Calculated properties

With PBEsol, we obtain for the neutral point defect Inᵢ in Au₄In₂Sb (P2₁/m, #11) (supercell size: 28 atoms, reference: pure elements) a ΔEf of 0.96 eV.